{"formula": "Hf2TaSi2", "sg": "P4/mbm", "case": "(201) face", "xc": "RPBE", "remark": "on (201), next to Hf and Ta, at a higher saddle than the lowest, with the bond at 1.36 Å", "CO dissociation TS energy (RPBE) [eV]": -0.59}